* MoPd7 (I4/mmm), (001) surface: DFT-r2SCAN γ_surf 1.60 J/m2
* MgHgZn2Se4 (I-42m), (102) surface: DFT-r2SCAN γ_surf 0.37 J/m2
* Bi2O5S (P1), (1 0 1)-oriented surface: DFT-r2SCAN (remark: may be polar) γ_surf 0.56 J/m2
* Cs2Te5 (Cmcm), (010) surface: DFT-r2SCAN γ_surf 0.12 J/m2
* Cd3BeS4 (Pmn21), (110) surface: r2SCAN+rVV10 γ_surf 0.58 J/m2
* KSnAs (P63mc), (11-20) surface: DFT-r2SCAN γ_surf 0.52 J/m2
* GaNTm3 (Pm-3m), (1 1 0)-oriented surface: DFT-r2SCAN γ_surf 1.45 J/m2
* Cs2IrOCl5 (I4mm), (112) surface: DFT-r2SCAN γ_surf 0.13 J/m2
* Sc2RhGa (P4/mmm), (102) surface: DFT-r2SCAN γ_surf 1.36 J/m2
* strontium tetraborate (SrB4O7) (Pmn21), (1 1 0)-oriented surface: DFT-r2SCAN γ_surf 1.09 J/m2
* orthorhombic beryllium silicon nitride (Pna21), (1 0 0)-oriented surface: DFT-r2SCAN γ_surf 2.62 J/m2
* NaSb (P21/c), (0 0 1)-oriented surface: DFT-r2SCAN γ_surf 0.23 J/m2
* Ru3Sn7 (Im-3m), (3 2 1)-oriented surface: DFT-r2SCAN γ_surf 1.15 J/m2
* Ba2Pd2Sn (Immm), (011) surface: r2SCAN+rVV10 γ_surf 0.71 J/m2
* Al4ScV2 (I4/mmm), (3 2 1)-oriented surface: DFT-PBEsol γ_surf 2.01 J/m2
* Ti3V2Si3 (P63/mcm), (10-12) surface: DFT-r2SCAN γ_surf 2.39 J/m2
* C5Ni2Sc4 (Pmm2), (1 2 0)-oriented surface, NSP calculation: DFT-r2SCAN γ_surf 1.99 J/m2
* BaO3Sr2 (P-3m1), (10-11)-oriented surface: DFT-r2SCAN γ_surf 0.70 J/m2
* ZnAlAsSe (Pmm2), (001) surface: DFT-r2SCAN (remark: may be polar) γ_surf 0.81 J/m2
* As2SeS2 (R-3m), (10-17) surface: r2SCAN+rVV10 (remark: perhaps lowered by a distortion) γ_surf 0.20 J/m2
* LiZr2S4 (Fd-3m), (310) surface: r2SCAN+rVV10 γ_surf 0.82 J/m2
* ZnGa2S4 (P-3m1), (0001) surface: r2SCAN+rVV10 γ_surf 0.13 J/m2
* hexagonal lanthanum oxysulfide, (01-11)-oriented surface: r2SCAN+rVV10 γ_surf 0.79 J/m2
* Hf2Ge (I4/mcm), (103) surface: DFT-r2SCAN γ_surf 2.27 J/m2
* GeHLaZn (P3m1), (11-20)-oriented surface: r2SCAN+rVV10 γ_surf 1.42 J/m2
* CdAl10O16 (R3m), (0001) surface: DFT-r2SCAN γ_surf 1.24 J/m2
* As3SbTe6 (Cm), (4 0 -1)-oriented surface: r2SCAN+rVV10 γ_surf 0.28 J/m2
* potassium difluorophosphate (KPO2F2) (Pnma), (2 1 0)-oriented surface: DFT-r2SCAN γ_surf 0.13 J/m2
* V3Zn (Pm-3n), (100) surface: DFT-PBEsol γ_surf 2.53 J/m2
* PtGe2 (Fm-3m), (331) surface: DFT-r2SCAN γ_surf 0.76 J/m2
* O7Tb2V2 (Fd-3m), (1 1 0)-oriented surface: DFT-r2SCAN γ_surf 1.14 J/m2
* Li3Se8Sn4 (R-3m), (10-14)-oriented surface: r2SCAN+rVV10 γ_surf 0.40 J/m2